Relaxed structures from a DFT study of these cases:
- a 2-atom Nb cluster on bare rutile TiO2(110)
- a single Nb adatom on bare rutile TiO2(110)
- a 3-atom Nb cluster on bare rutile TiO2(110)
- a 4-atom Nb cluster on bare rutile TiO2(110)
- a 5-atom Nb cluster on bare rutile TiO2(110)
- a 6-atom Nb cluster on bare rutile TiO2(110)

They can include metastable forms and reference structures, such as a clean host or a free molecule. Learned potentials proposed many of the starting structures, and made any amorphous part.

A slab (H12Nb3O78Ti36, net moment 4 μB), relaxed in r2SCAN+rVV10 with the first 54 atoms held:
129
Lattice="10.9719 0 0 3.3121 10.4601 0 0 0 28.6" pbc="T T F"
H 0.693 0.504 2
H 3.074 2.247 2
H 5.455 3.991 2
H 7.836 5.734 2
H 10.216 7.477 2
H 12.597 9.221 2
H 6.2 1.511 2.433
O 2.484 1.582 2.391
O 4.865 3.325 2.391
H 8.581 3.255 2.433
H 10.962 4.998 2.433
O 7.245 5.068 2.391
H 2.371 6.741 2.433
O 9.626 6.812 2.391
H 4.751 8.485 2.433
O 12.007 8.555 2.391
H 7.132 10.228 2.433
O 3.415 10.298 2.391
O 6.676 0.872 3.001
O 9.057 2.615 3.001
O 11.438 4.358 3.001
O 2.846 6.102 3.001
O 5.227 7.845 3.001
O 7.608 9.588 3.001
Ti 0 0 4.27
Ti 5.486 0 4.27
O 9.032 0.152 4.27
O 4.321 1.591 4.27
Ti 2.381 1.743 4.27
Ti 7.867 1.743 4.27
O 11.413 1.895 4.27
O 6.701 3.335 4.27
Ti 4.761 3.487 4.27
Ti 10.247 3.487 4.27
O 2.821 3.639 4.27
O 9.082 5.078 4.27
Ti 1.656 5.23 4.27
Ti 7.142 5.23 4.27
O 5.202 5.382 4.27
O 11.463 6.822 4.27
Ti 4.037 6.973 4.27
Ti 9.523 6.973 4.27
O 7.583 7.125 4.27
O 2.871 8.565 4.27
Ti 6.417 8.717 4.27
Ti 11.903 8.717 4.27
O 9.964 8.869 4.27
O 5.252 10.308 4.27
O 6.676 0.872 5.538
O 9.057 2.615 5.538
O 11.438 4.358 5.538
O 2.846 6.102 5.538
O 5.227 7.845 5.538
O 7.608 9.588 5.538
O 2.411 1.744 6.303
O 4.762 3.471 6.301
O 7.146 5.221 6.295
O 9.549 6.974 6.305
O 11.921 8.702 6.308
O 3.336 10.457 6.3
Ti 8.324 6.083 7.413
O 8.643 0.704 7.54
Ti 1.263 0.9 7.469
Ti 6.682 0.863 7.519
Ti 9.076 2.609 7.54
Ti 5.898 4.303 7.494
O 9.487 4.51 7.532
Ti 2.865 6.11 7.532
Ti 10.741 7.846 7.484
O 9.573 9.413 7.545
Ti 7.609 9.569 7.538
Ti 13.138 9.6 7.454
O 4.751 1.012 7.58
O 11.012 2.454 7.554
Ti 3.592 2.621 7.614
O 7.134 2.765 7.569
O 2.404 4.205 7.596
Ti 11.432 4.351 7.566
O 4.797 5.942 7.579
O 11.874 6.258 7.567
O 7.187 7.674 7.557
O 3.299 8.005 7.554
O 5.682 9.738 7.577
Ti 5.238 7.838 7.713
O 2.37 1.727 8.827
O 4.79 3.501 8.817
O 7.188 5.243 8.83
O 3.306 10.426 8.849
O 9.544 6.954 8.867
O 11.928 8.701 8.858
O 6.737 0.816 9.527
O 9.119 2.603 9.578
O 11.31 4.386 9.585
O 2.833 6.196 9.551
O 5.239 7.852 9.621
O 7.646 9.521 9.554
Ti 7.178 5.319 10.592
Ti 12.567 5.315 10.608
Ti 9.553 6.966 10.646
Ti 14.238 10.373 10.642
O 4.338 1.597 10.745
Ti 2.25 1.696 10.739
Ti 8.005 1.686 10.696
O 2.745 3.647 10.659
Ti 11.967 8.7 10.658
Ti 8.838 10.316 10.703
Ti 4.741 3.569 10.822
O 6.748 3.391 10.908
O 11.341 1.814 11.004
O 5.338 5.428 10.957
O 7.657 7.139 11.013
O 9.996 8.822 11.026
O 5.205 10.295 10.965
O 9.011 0.112 11.053
Ti 10.237 3.481 11.133
O 9.088 5.129 11.084
O 11.445 6.811 11.064
Ti 4.082 6.976 11.064
O 2.856 8.518 11.147
Ti 6.392 8.748 11.072
O 3.017 5.762 12.114
O 7.576 9.855 12.114
O 6.502 1.026 12.158
O 8.827 2.654 12.18
O 11.655 4.12 12.197
O 5.271 7.843 12.167
Nb 4.412 1.554 12.741
Nb 2.693 3.813 12.689
Nb 6.648 2.877 12.9

A slab (H12Nb3O78Ti36, net moment 2.4 μB), relaxed in r2SCAN+rVV10 with the first 54 atoms held:
129
Lattice="10.9719 0 0 3.3121 10.4601 0 0 0 28.6" pbc="T T F"
H 0.693 0.504 2
H 3.074 2.247 2
H 5.455 3.991 2
H 7.836 5.734 2
H 10.216 7.477 2
H 12.597 9.221 2
H 6.2 1.511 2.433
O 2.484 1.582 2.391
O 4.865 3.325 2.391
H 8.581 3.255 2.433
H 10.962 4.998 2.433
O 7.245 5.068 2.391
H 2.371 6.741 2.433
O 9.626 6.812 2.391
H 4.751 8.485 2.433
O 12.007 8.555 2.391
H 7.132 10.228 2.433
O 3.415 10.298 2.391
O 6.676 0.872 3.001
O 9.057 2.615 3.001
O 11.438 4.358 3.001
O 2.846 6.102 3.001
O 5.227 7.845 3.001
O 7.608 9.588 3.001
Ti 0 0 4.27
Ti 5.486 0 4.27
O 9.032 0.152 4.27
O 4.321 1.591 4.27
Ti 2.381 1.743 4.27
Ti 7.867 1.743 4.27
O 11.413 1.895 4.27
O 6.701 3.335 4.27
Ti 4.761 3.487 4.27
Ti 10.247 3.487 4.27
O 2.821 3.639 4.27
O 9.082 5.078 4.27
Ti 1.656 5.23 4.27
Ti 7.142 5.23 4.27
O 5.202 5.382 4.27
O 11.463 6.822 4.27
Ti 4.037 6.973 4.27
Ti 9.523 6.973 4.27
O 7.583 7.125 4.27
O 2.871 8.565 4.27
Ti 6.417 8.717 4.27
Ti 11.903 8.717 4.27
O 9.964 8.869 4.27
O 5.252 10.308 4.27
O 6.676 0.872 5.538
O 9.057 2.615 5.538
O 11.438 4.358 5.538
O 2.846 6.102 5.538
O 5.227 7.845 5.538
O 7.608 9.588 5.538
O 2.397 1.729 6.306
O 4.786 3.478 6.313
O 7.157 5.214 6.313
O 9.546 6.964 6.306
O 11.925 8.71 6.295
O 3.328 10.449 6.295
Ti 1.17 0.839 7.471
Ti 3.574 2.595 7.452
O 2.425 4.182 7.545
Ti 5.968 4.351 7.484
O 4.813 5.924 7.548
Ti 2.848 6.079 7.527
Ti 8.366 6.104 7.451
O 7.194 7.674 7.546
Ti 5.258 7.843 7.527
Ti 10.767 7.867 7.471
Ti 13.113 9.579 7.545
O 8.63 0.712 7.572
Ti 6.677 0.86 7.557
O 4.735 1.023 7.566
O 11.015 2.449 7.576
Ti 9.076 2.617 7.558
O 7.119 2.775 7.564
O 9.508 4.519 7.566
O 11.89 6.253 7.578
O 3.303 7.987 7.574
O 9.566 9.422 7.575
O 5.676 9.736 7.579
Ti 11.451 4.349 7.722
Ti 7.621 9.579 7.724
O 11.914 8.7 8.807
O 3.338 10.455 8.807
O 2.416 1.759 8.857
O 4.771 3.481 8.871
O 7.157 5.227 8.871
O 9.509 6.954 8.857
O 2.878 6 9.536
O 5.324 7.791 9.537
O 6.62 0.899 9.553
O 9.058 2.684 9.553
O 11.468 4.357 9.616
O 7.611 9.566 9.616
Ti 2.434 1.773 10.639
Ti 4.123 6.864 10.565
Ti 9.491 6.94 10.638
Ti 0.093 0.042 10.686
O 9.046 0.145 10.714
Ti 7.829 1.804 10.678
Ti 4.766 3.466 10.659
Ti 7.17 5.227 10.659
O 2.904 8.532 10.696
Ti 11.847 8.65 10.686
O 11.495 1.889 10.949
O 11.402 6.805 10.942
O 9.956 8.795 10.948
O 5.297 10.368 10.941
O 6.693 3.359 11.018
O 9.047 5.067 11.048
O 5.234 5.351 11.022
O 4.353 1.627 11.05
Ti 10.242 3.44 11.083
O 2.883 3.644 11.062
Ti 12.587 5.2 11.058
O 7.571 7.075 11.059
Ti 6.466 8.752 11.06
Ti 8.852 10.457 11.082
O 6.907 0.718 12.112
O 9.144 2.357 12.113
O 2.754 6.369 12.14
O 5.011 8.022 12.141
O 11.442 4.343 12.155
O 7.631 9.586 12.155
Nb 3.097 8.264 12.737
Nb 8.997 0.208 12.84
Nb 12.959 9.764 14.736

A slab (H12Nb3O78Ti36, net moment 2.5 μB), relaxed in r2SCAN+rVV10 with the first 54 atoms held:
129
Lattice="10.9719 0 0 3.3121 10.4601 0 0 0 28.6" pbc="T T F"
H 0.693 0.504 2
H 3.074 2.247 2
H 5.455 3.991 2
H 7.836 5.734 2
H 10.216 7.477 2
H 12.597 9.221 2
H 6.2 1.511 2.433
O 2.484 1.582 2.391
O 4.865 3.325 2.391
H 8.581 3.255 2.433
H 10.962 4.998 2.433
O 7.245 5.068 2.391
H 2.371 6.741 2.433
O 9.626 6.812 2.391
H 4.751 8.485 2.433
O 12.007 8.555 2.391
H 7.132 10.228 2.433
O 3.415 10.298 2.391
O 6.676 0.872 3.001
O 9.057 2.615 3.001
O 11.438 4.358 3.001
O 2.846 6.102 3.001
O 5.227 7.845 3.001
O 7.608 9.588 3.001
Ti 0 0 4.27
Ti 5.486 0 4.27
O 9.032 0.152 4.27
O 4.321 1.591 4.27
Ti 2.381 1.743 4.27
Ti 7.867 1.743 4.27
O 11.413 1.895 4.27
O 6.701 3.335 4.27
Ti 4.761 3.487 4.27
Ti 10.247 3.487 4.27
O 2.821 3.639 4.27
O 9.082 5.078 4.27
Ti 1.656 5.23 4.27
Ti 7.142 5.23 4.27
O 5.202 5.382 4.27
O 11.463 6.822 4.27
Ti 4.037 6.973 4.27
Ti 9.523 6.973 4.27
O 7.583 7.125 4.27
O 2.871 8.565 4.27
Ti 6.417 8.717 4.27
Ti 11.903 8.717 4.27
O 9.964 8.869 4.27
O 5.252 10.308 4.27
O 6.676 0.872 5.538
O 9.057 2.615 5.538
O 11.438 4.358 5.538
O 2.846 6.102 5.538
O 5.227 7.845 5.538
O 7.608 9.588 5.538
O 2.414 1.755 6.298
O 4.782 3.469 6.315
O 7.145 5.207 6.305
O 9.558 6.956 6.307
O 11.928 8.688 6.319
O 3.338 10.43 6.308
Ti 1.269 0.903 7.449
Ti 8.32 6.072 7.434
O 8.652 0.702 7.54
O 11.013 2.442 7.548
Ti 5.922 4.309 7.529
Ti 11.427 4.33 7.497
O 9.499 4.5 7.541
Ti 2.858 6.083 7.49
O 7.192 7.667 7.503
Ti 5.266 7.848 7.518
Ti 10.717 7.823 7.492
O 9.573 9.406 7.546
Ti 13.124 9.59 7.452
O 5.684 9.741 7.541
Ti 6.708 0.856 7.556
O 4.761 1.011 7.605
Ti 3.619 2.624 7.6
O 7.131 2.756 7.603
O 2.409 4.197 7.569
O 4.804 5.949 7.574
O 11.888 6.251 7.579
O 3.297 7.994 7.612
Ti 7.627 9.576 7.581
Ti 9.069 2.602 7.67
O 2.389 1.697 8.815
O 4.762 3.526 8.838
O 7.199 5.242 8.844
O 10.947 0.003 8.862
O 9.534 6.958 8.863
O 11.892 8.725 8.873
O 11.332 4.316 9.533
O 5.368 7.916 9.535
O 6.793 0.797 9.555
O 9.085 2.608 9.632
O 2.831 6.069 9.573
O 7.625 9.461 9.564
Ti 4.033 7.12 10.54
Ti 7.294 5.241 10.637
Ti 12.462 5.193 10.61
Ti 14.209 10.457 10.633
Ti 2.354 1.552 10.702
O 4.358 1.566 10.65
Ti 9.525 6.923 10.668
Ti 11.854 8.718 10.656
Ti 8.851 10.385 10.68
Ti 4.778 3.548 10.841
O 2.759 3.589 10.768
O 5.289 5.471 10.893
Ti 7.826 1.78 11.026
O 11.432 1.804 11.003
O 6.729 3.4 10.982
O 11.522 6.83 11.025
O 2.824 8.549 10.966
O 5.128 10.216 10.967
O 9.012 0.079 11.083
Ti 10.209 3.384 11.071
O 9.171 5.063 11.125
O 7.639 7.115 11.145
Ti 6.436 8.649 11.055
O 9.992 8.836 11.083
O 6.449 1.102 12.169
O 9.074 2.554 12.171
O 11.736 4.228 12.157
O 5.177 7.67 12.183
O 7.396 9.862 12.182
Nb 4.499 1.318 12.662
Nb 2.685 3.791 12.795
Nb 4.649 5.832 12.825
O 3.443 4.997 14.07

A slab (H12Nb3O78Ti36, net moment 1.6 μB), relaxed in PBEsol with the first 54 atoms held:
129
Lattice="10.9719 0 0 3.3121 10.4601 0 0 0 28.6" pbc="T T F"
H 0.693 0.504 2
H 3.074 2.247 2
H 5.455 3.991 2
H 7.836 5.734 2
H 10.216 7.477 2
H 12.597 9.221 2
H 6.2 1.511 2.433
O 2.484 1.582 2.391
O 4.865 3.325 2.391
H 8.581 3.255 2.433
H 10.962 4.998 2.433
O 7.245 5.068 2.391
H 2.371 6.741 2.433
O 9.626 6.812 2.391
H 4.751 8.485 2.433
O 12.007 8.555 2.391
H 7.132 10.228 2.433
O 3.415 10.298 2.391
O 6.676 0.872 3.001
O 9.057 2.615 3.001
O 11.438 4.358 3.001
O 2.846 6.102 3.001
O 5.227 7.845 3.001
O 7.608 9.588 3.001
Ti 0 0 4.27
Ti 5.486 0 4.27
O 9.032 0.152 4.27
O 4.321 1.591 4.27
Ti 2.381 1.743 4.27
Ti 7.867 1.743 4.27
O 11.413 1.895 4.27
O 6.701 3.335 4.27
Ti 4.761 3.487 4.27
Ti 10.247 3.487 4.27
O 2.821 3.639 4.27
O 9.082 5.078 4.27
Ti 1.656 5.23 4.27
Ti 7.142 5.23 4.27
O 5.202 5.382 4.27
O 11.463 6.822 4.27
Ti 4.037 6.973 4.27
Ti 9.523 6.973 4.27
O 7.583 7.125 4.27
O 2.871 8.565 4.27
Ti 6.417 8.717 4.27
Ti 11.903 8.717 4.27
O 9.964 8.869 4.27
O 5.252 10.308 4.27
O 6.676 0.872 5.538
O 9.057 2.615 5.538
O 11.438 4.358 5.538
O 2.846 6.102 5.538
O 5.227 7.845 5.538
O 7.608 9.588 5.538
O 2.406 1.733 6.32
O 4.771 3.467 6.312
O 7.171 5.233 6.298
O 9.556 6.979 6.305
O 11.907 8.69 6.307
O 3.323 10.447 6.31
Ti 1.185 0.838 7.443
Ti 5.999 4.372 7.415
O 8.633 0.708 7.548
O 11.022 2.44 7.55
Ti 3.586 2.611 7.483
Ti 9.071 2.591 7.516
O 7.138 2.784 7.536
Ti 11.447 4.361 7.519
O 4.81 5.928 7.544
Ti 2.877 6.099 7.528
Ti 8.416 6.151 7.494
Ti 13.047 9.527 7.471
Ti 6.688 0.882 7.596
O 4.746 1.037 7.568
O 2.429 4.178 7.553
O 9.507 4.498 7.569
O 11.898 6.242 7.583
O 7.181 7.686 7.582
Ti 10.711 7.839 7.619
O 3.296 7.988 7.578
O 9.562 9.444 7.599
Ti 7.606 9.586 7.558
O 5.661 9.736 7.554
Ti 5.241 7.835 7.697
O 7.125 5.198 8.83
O 9.513 6.957 8.822
O 11.932 8.741 8.832
O 0.05 0.001 8.865
O 2.417 1.715 8.877
O 4.79 3.468 8.875
O 11.48 4.3 9.541
O 2.929 6.058 9.545
O 6.717 1.004 9.591
O 9.066 2.54 9.57
O 5.227 7.824 9.615
O 7.527 9.645 9.551
Ti 7.039 5.222 10.594
Ti 3.398 10.453 10.636
Ti 5.463 0.061 10.681
Ti 2.447 1.692 10.653
Ti 10.286 3.314 10.665
Ti 4.781 3.475 10.654
Ti 1.817 5.179 10.682
O 11.467 6.801 10.707
Ti 11.995 8.838 10.75
O 9.99 8.929 10.653
Ti 9.471 6.992 10.818
O 9.037 5.051 10.88
O 9.179 0.213 11.016
O 11.506 1.885 11.006
O 2.85 3.581 11.02
O 5.163 5.331 11.044
O 7.506 7.008 10.985
O 2.912 8.63 10.981
Ti 6.447 8.674 11.025
O 4.338 1.603 11.102
Ti 7.886 1.783 11.094
O 6.668 3.346 11.118
Ti 4.06 7.019 11.071
O 5.304 10.344 11.101
O 2.599 6.237 12.109
O 7.894 9.264 12.133
O 6.931 0.586 12.208
O 9.139 2.882 12.169
O 11.365 4.576 12.192
O 5.221 7.848 12.156
Nb 11.492 6.704 12.689
Nb 9.845 9.111 12.65
Nb 9.573 4.971 12.823

A slab (H12Nb3O78Ti36, net moment 3.5 μB), relaxed in rev-vdW-DF2 with the first 54 atoms held:
129
Lattice="10.9719 0 0 3.3121 10.4601 0 0 0 28.6" pbc="T T F"
H 0.693 0.504 2
H 3.074 2.247 2
H 5.455 3.991 2
H 7.836 5.734 2
H 10.216 7.477 2
H 12.597 9.221 2
H 6.2 1.511 2.433
O 2.484 1.582 2.391
O 4.865 3.325 2.391
H 8.581 3.255 2.433
H 10.962 4.998 2.433
O 7.245 5.068 2.391
H 2.371 6.741 2.433
O 9.626 6.812 2.391
H 4.751 8.485 2.433
O 12.007 8.555 2.391
H 7.132 10.228 2.433
O 3.415 10.298 2.391
O 6.676 0.872 3.001
O 9.057 2.615 3.001
O 11.438 4.358 3.001
O 2.846 6.102 3.001
O 5.227 7.845 3.001
O 7.608 9.588 3.001
Ti 0 0 4.27
Ti 5.486 0 4.27
O 9.032 0.152 4.27
O 4.321 1.591 4.27
Ti 2.381 1.743 4.27
Ti 7.867 1.743 4.27
O 11.413 1.895 4.27
O 6.701 3.335 4.27
Ti 4.761 3.487 4.27
Ti 10.247 3.487 4.27
O 2.821 3.639 4.27
O 9.082 5.078 4.27
Ti 1.656 5.23 4.27
Ti 7.142 5.23 4.27
O 5.202 5.382 4.27
O 11.463 6.822 4.27
Ti 4.037 6.973 4.27
Ti 9.523 6.973 4.27
O 7.583 7.125 4.27
O 2.871 8.565 4.27
Ti 6.417 8.717 4.27
Ti 11.903 8.717 4.27
O 9.964 8.869 4.27
O 5.252 10.308 4.27
O 6.676 0.872 5.538
O 9.057 2.615 5.538
O 11.438 4.358 5.538
O 2.846 6.102 5.538
O 5.227 7.845 5.538
O 7.608 9.588 5.538
O 2.405 1.734 6.332
O 4.769 3.471 6.324
O 7.167 5.237 6.311
O 9.55 6.979 6.32
O 11.907 8.695 6.32
O 3.323 10.448 6.323
Ti 5.997 4.378 7.444
Ti 1.184 0.844 7.468
Ti 3.589 2.611 7.509
Ti 11.45 4.358 7.534
Ti 2.874 6.101 7.545
Ti 8.413 6.145 7.522
Ti 13.05 9.527 7.494
Ti 7.602 9.579 7.54
O 8.632 0.708 7.578
Ti 6.693 0.882 7.593
O 4.741 1.034 7.591
O 11.018 2.44 7.573
Ti 9.067 2.597 7.556
O 7.132 2.784 7.553
O 2.429 4.184 7.572
O 9.504 4.5 7.591
O 4.808 5.933 7.581
O 11.895 6.245 7.603
O 7.18 7.687 7.608
Ti 10.71 7.834 7.641
O 3.297 7.993 7.607
O 9.558 9.443 7.619
O 5.665 9.739 7.584
Ti 5.239 7.837 7.774
O 0.05 0.001 8.899
O 2.411 1.725 8.914
O 4.784 3.47 8.909
O 7.128 5.199 8.869
O 9.515 6.958 8.862
O 11.93 8.734 8.868
O 6.701 1.009 9.625
O 9.056 2.558 9.622
O 11.48 4.303 9.577
O 2.913 6.065 9.596
O 7.528 9.63 9.597
O 5.23 7.837 9.678
Ti 5.438 0.085 10.637
Ti 7.038 5.205 10.648
Ti 2.431 1.715 10.704
Ti 10.277 3.337 10.734
Ti 4.778 3.478 10.7
Ti 1.797 5.18 10.731
O 9.972 8.948 10.715
Ti 3.398 10.448 10.68
O 11.457 6.814 10.794
Ti 11.985 8.835 10.793
Ti 9.447 7.014 10.864
O 9.041 5.054 10.958
O 2.911 8.625 11.025
O 9.166 0.21 11.051
O 4.329 1.593 11.146
O 11.488 1.888 11.064
O 2.837 3.594 11.09
O 5.158 5.343 11.106
O 7.505 7.017 11.056
Ti 6.421 8.674 11.12
Ti 7.899 1.782 11.191
O 6.671 3.337 11.174
Ti 4.04 6.999 11.161
O 5.303 10.347 11.155
O 9.124 2.849 12.248
O 2.599 6.233 12.187
O 7.889 9.319 12.204
O 6.893 0.584 12.28
O 11.343 4.565 12.262
O 5.212 7.844 12.254
Nb 9.826 9.094 12.742
Nb 11.475 6.735 12.789
Nb 9.555 5.01 12.928

A slab (H12Nb3O78Ti36, net moment 1 μB), relaxed in PBEsol with the first 54 atoms held:
129
Lattice="10.9719 0 0 3.3121 10.4601 0 0 0 28.6" pbc="T T F"
H 0.693 0.504 2
H 3.074 2.247 2
H 5.455 3.991 2
H 7.836 5.734 2
H 10.216 7.477 2
H 12.597 9.221 2
H 6.2 1.511 2.433
O 2.484 1.582 2.391
O 4.865 3.325 2.391
H 8.581 3.255 2.433
H 10.962 4.998 2.433
O 7.245 5.068 2.391
H 2.371 6.741 2.433
O 9.626 6.812 2.391
H 4.751 8.485 2.433
O 12.007 8.555 2.391
H 7.132 10.228 2.433
O 3.415 10.298 2.391
O 6.676 0.872 3.001
O 9.057 2.615 3.001
O 11.438 4.358 3.001
O 2.846 6.102 3.001
O 5.227 7.845 3.001
O 7.608 9.588 3.001
Ti 0 0 4.27
Ti 5.486 0 4.27
O 9.032 0.152 4.27
O 4.321 1.591 4.27
Ti 2.381 1.743 4.27
Ti 7.867 1.743 4.27
O 11.413 1.895 4.27
O 6.701 3.335 4.27
Ti 4.761 3.487 4.27
Ti 10.247 3.487 4.27
O 2.821 3.639 4.27
O 9.082 5.078 4.27
Ti 1.656 5.23 4.27
Ti 7.142 5.23 4.27
O 5.202 5.382 4.27
O 11.463 6.822 4.27
Ti 4.037 6.973 4.27
Ti 9.523 6.973 4.27
O 7.583 7.125 4.27
O 2.871 8.565 4.27
Ti 6.417 8.717 4.27
Ti 11.903 8.717 4.27
O 9.964 8.869 4.27
O 5.252 10.308 4.27
O 6.676 0.872 5.538
O 9.057 2.615 5.538
O 11.438 4.358 5.538
O 2.846 6.102 5.538
O 5.227 7.845 5.538
O 7.608 9.588 5.538
O 2.399 1.729 6.312
O 4.784 3.477 6.317
O 7.159 5.216 6.317
O 9.546 6.963 6.311
O 11.928 8.712 6.307
O 3.326 10.447 6.307
Ti 1.179 0.842 7.471
Ti 6.675 0.858 7.545
Ti 3.573 2.6 7.456
Ti 9.079 2.619 7.547
Ti 5.971 4.35 7.478
O 4.812 5.925 7.544
Ti 2.853 6.084 7.546
Ti 8.362 6.107 7.455
Ti 5.251 7.84 7.547
Ti 10.762 7.859 7.469
Ti 13.11 9.585 7.536
O 8.634 0.707 7.57
O 4.739 1.025 7.566
O 11.015 2.445 7.574
O 7.12 2.774 7.559
O 2.426 4.182 7.552
O 9.505 4.516 7.566
O 11.888 6.254 7.582
O 7.194 7.674 7.552
O 3.298 7.993 7.576
O 9.57 9.421 7.573
O 5.676 9.739 7.582
Ti 11.451 4.35 7.716
Ti 7.621 9.58 7.716
O 0.025 0 8.836
O 11.908 8.703 8.835
O 2.418 1.756 8.859
O 4.777 3.482 8.872
O 7.154 5.223 8.872
O 9.513 6.951 8.858
O 6.637 0.897 9.547
O 9.057 2.666 9.548
O 2.883 6.023 9.54
O 5.301 7.796 9.542
O 11.458 4.349 9.607
O 7.623 9.574 9.608
Ti 2.438 1.768 10.638
Ti 7.809 1.831 10.647
Ti 4.124 6.863 10.643
Ti 9.494 6.935 10.636
Ti 0.133 0.069 10.679
Ti 4.771 3.471 10.655
Ti 7.166 5.225 10.655
Ti 11.809 8.619 10.677
O 9.057 0.128 10.797
O 2.877 8.568 10.778
O 11.403 6.795 10.943
O 5.306 10.365 10.945
O 4.359 1.629 11.043
O 11.505 1.9 10.955
O 6.695 3.355 11.035
O 2.892 3.639 11.048
O 9.046 5.062 11.042
O 5.239 5.343 11.035
O 7.573 7.067 11.047
O 9.942 8.79 10.954
Ti 10.273 3.493 11.061
Ti 1.66 5.201 11.051
Ti 6.454 8.712 11.054
Ti 8.795 10.445 11.058
O 11.455 4.352 12.145
O 7.62 9.579 12.145
O 6.836 0.705 12.163
O 9.179 2.425 12.168
O 2.757 6.297 12.152
O 5.084 7.997 12.156
Nb 8.796 0.489 12.732
Nb 3.129 8.227 12.721
Nb 13.067 9.589 14.436

A slab (H12Nb3O78Ti36, net moment 0.8 μB), relaxed in rev-vdW-DF2 with the first 54 atoms held:
129
Lattice="10.9719 0 0 3.3121 10.4601 0 0 0 28.6" pbc="T T F"
H 0.693 0.504 2
H 3.074 2.247 2
H 5.455 3.991 2
H 7.836 5.734 2
H 10.216 7.477 2
H 12.597 9.221 2
H 6.2 1.511 2.433
O 2.484 1.582 2.391
O 4.865 3.325 2.391
H 8.581 3.255 2.433
H 10.962 4.998 2.433
O 7.245 5.068 2.391
H 2.371 6.741 2.433
O 9.626 6.812 2.391
H 4.751 8.485 2.433
O 12.007 8.555 2.391
H 7.132 10.228 2.433
O 3.415 10.298 2.391
O 6.676 0.872 3.001
O 9.057 2.615 3.001
O 11.438 4.358 3.001
O 2.846 6.102 3.001
O 5.227 7.845 3.001
O 7.608 9.588 3.001
Ti 0 0 4.27
Ti 5.486 0 4.27
O 9.032 0.152 4.27
O 4.321 1.591 4.27
Ti 2.381 1.743 4.27
Ti 7.867 1.743 4.27
O 11.413 1.895 4.27
O 6.701 3.335 4.27
Ti 4.761 3.487 4.27
Ti 10.247 3.487 4.27
O 2.821 3.639 4.27
O 9.082 5.078 4.27
Ti 1.656 5.23 4.27
Ti 7.142 5.23 4.27
O 5.202 5.382 4.27
O 11.463 6.822 4.27
Ti 4.037 6.973 4.27
Ti 9.523 6.973 4.27
O 7.583 7.125 4.27
O 2.871 8.565 4.27
Ti 6.417 8.717 4.27
Ti 11.903 8.717 4.27
O 9.964 8.869 4.27
O 5.252 10.308 4.27
O 6.676 0.872 5.538
O 9.057 2.615 5.538
O 11.438 4.358 5.538
O 2.846 6.102 5.538
O 5.227 7.845 5.538
O 7.608 9.588 5.538
O 2.391 1.726 6.327
O 4.783 3.477 6.329
O 7.157 5.215 6.33
O 9.54 6.959 6.32
O 11.928 8.708 6.313
O 3.331 10.446 6.317
Ti 1.165 0.834 7.52
Ti 6.674 0.859 7.543
Ti 3.566 2.591 7.469
Ti 5.965 4.349 7.506
Ti 8.358 6.101 7.482
Ti 10.76 7.861 7.472
O 8.628 0.707 7.584
O 4.734 1.024 7.582
O 11.018 2.45 7.601
Ti 9.082 2.619 7.573
O 7.124 2.778 7.584
O 2.425 4.181 7.574
O 9.504 4.515 7.599
O 4.816 5.928 7.571
Ti 2.85 6.083 7.551
O 11.889 6.255 7.606
O 7.192 7.673 7.585
Ti 5.255 7.843 7.573
O 3.298 7.989 7.601
O 9.571 9.421 7.59
Ti 13.124 9.594 7.565
O 5.679 9.74 7.617
Ti 11.455 4.349 7.784
Ti 7.622 9.581 7.785
O 0.009 -0.001 8.858
O 2.421 1.756 8.904
O 4.776 3.481 8.908
O 7.152 5.223 8.91
O 9.513 6.952 8.886
O 11.903 8.7 8.856
O 6.617 0.908 9.566
O 9.081 2.648 9.605
O 2.892 6.005 9.574
O 5.299 7.817 9.605
O 11.468 4.356 9.662
O 7.648 9.584 9.661
Ti 2.442 1.763 10.692
Ti 7.798 1.798 10.66
Ti 4.776 3.474 10.698
Ti 7.163 5.224 10.704
Ti 4.098 6.87 10.677
Ti 9.496 6.931 10.672
Ti 11.823 8.626 10.696
Ti 0.103 0.055 10.771
O 9.024 0.117 10.814
O 2.864 8.546 10.806
O 11.506 1.9 11.019
O 11.404 6.791 10.984
O 9.944 8.789 10.994
O 5.303 10.36 11.014
O 4.365 1.625 11.105
O 6.702 3.346 11.075
O 2.89 3.638 11.11
O 9.05 5.058 11.088
Ti 1.666 5.214 11.122
O 5.236 5.345 11.084
O 7.581 7.069 11.095
Ti 8.802 10.433 11.12
Ti 10.272 3.478 11.153
Ti 6.429 8.704 11.158
O 6.918 0.707 12.179
O 11.465 4.36 12.23
O 2.775 6.353 12.186
O 7.635 9.585 12.23
O 9.182 2.44 12.282
O 5.124 7.967 12.269
Nb 8.886 0.471 12.807
Nb 3.129 8.31 12.817
Nb 12.584 9.171 14.514
